Computed values

thiospinel nickel cobalt sulfide, neutral S on the Ni site, 28-atom supercell | r²SCAN | avg. 1NN radial relaxation around the defect (+ outward, − inward) 0.184 Å | max. displacement of host atoms 0.212 Å
ScV2AlO6 (R3, no. 146), neutral vanadium vacancy (site 2 of 2), 40-atom supercell | r²SCAN | avg. 1NN radial relaxation around the defect (+ outward, − inward) 0.195 Å | max. displacement of host atoms 0.262 Å
SrRuAgP (P4/nmm, no. 129), neutral Sr vacancy, 32-atom supercell | r²SCAN | avg. 1NN radial relaxation around the defect (+ outward, − inward) 0.006 Å | max. displacement of host atoms 0.036 Å
La2Pd4AgSb3 (P-4m2, no. 115), neutral Sb vacancy (5-fold site), 30-atom supercell | r²SCAN | avg. 1NN radial relaxation around the defect (+ outward, − inward) -0.621 Å | max. displacement of host atoms 1.598 Å
Cu2In2SiS6 (Cc, no. 9), neutral Cu vacancy (site 2 of 2), 44-atom supercell | r²SCAN | avg. 1NN radial relaxation around the defect (+ outward, − inward) 0.151 Å | max. displacement of host atoms 0.259 Å
Cd4SnGeO8 (F-43m, no. 216), neutral Sn on the Ge site, 56-atom supercell | r²SCAN | avg. 1NN radial relaxation around the defect (+ outward, − inward) 0.184 Å | max. displacement of host atoms 0.184 Å
MgCd6SeTe6 (R3m), neutral Te vacancy (site 5 of 6), 42-atom cell | r²SCAN | avg. 1NN radial relaxation around the defect (+ outward, − inward) -0.426 Å | max. displacement of host atoms 0.847 Å
CaFeSn3 (I4mm, no. 107), neutral Sn vacancy (2-fold site), 25-atom supercell | r²SCAN | avg. 1NN radial relaxation around the defect (+ outward, − inward) -1.338 Å | max. displacement of host atoms 1.349 Å
La2Cl5At (Pm, no. 6), neutral At vacancy, 32-atom supercell | r²SCAN | avg. 1NN radial relaxation around the defect (+ outward, − inward) -0.057 Å | max. displacement of host atoms 0.255 Å
LaPd6Bi (P4/mmm), neutral Pd vacancy (next to 4 La and 8 Pd), 32-atom cell | r²SCAN | avg. 1NN radial relaxation around the defect (+ outward, − inward) -0.010 Å | max. displacement of host atoms 0.086 Å
TiRu5Al4 (P4/mmm, no. 123), neutral Ru on the Al site (site 1 of 2), 40-atom supercell | r²SCAN | avg. 1NN radial relaxation around the defect (+ outward, − inward) 0.011 Å | max. displacement of host atoms 0.068 Å
Ag5SnSe6 (C2/m, no. 12), neutral Se on the Ag site (site 3 of 3), 36-atom supercell | r²SCAN | avg. 1NN radial relaxation around the defect (+ outward, − inward) 0.058 Å | max. displacement of host atoms 0.142 Å